Calculated properties

alpha-quartz SiO2 in P3_221, fluorine in an interstitial position adjacent to silicon-site zirconium (F_i–Zr_Si), charge 0, spin 1/2, about C1 symmetry, nucleus: F with 1 O at 2.05 Å, 1 Zr at 2.07 Å and 1 Si at 2.34 Å, part of the defect, 2.05 Å from the atom with the most spin; PBEsol on HSE06 geometries (remark: in a test radical the isotropic part was over 25% off the all-electron value); a_iso(¹⁹F): 165 MHz; anisotropic hf coupling A_aniso of ¹⁹F (A∥ = A_iso + 2A_aniso): 476 MHz